Simulation summary

Within DFT-HSE06, Ba4AsF11 (space group I4) is found to have a volume of 17 Å³ per atom.

Within DFT-r2SCAN, Ni2ZnO4 spinel is found to have a formation energy of -1.3 eV per atom.

Within r2SCAN+U, manganese orthoborate (space group R-3) is found to have a calculated least direct gap of 3.38 eV.

RuBaKO4 (space group Cmcm) was studied in DFT-r2SCAN, where its net magnetic moment equals 0.0 μB per atom.

Within DFT-HSE06, LuMgO2F (space group P63/mmc) is found to have a formation energy of -3.4 eV per atom.

NiTiP (space group Pnma) was studied in DFT-PBE, where its net magnetic moment equals 0.0 μB per atom.

HfFeKTe4 (space group Cm) was studied in DFT-r2SCAN, where its volume equals 34 Å³ per atom.

Within DFT-HSE06, Ag3Li3Sb2S6 (space group P1) is found to have a calculated least direct gap of 2.78 eV.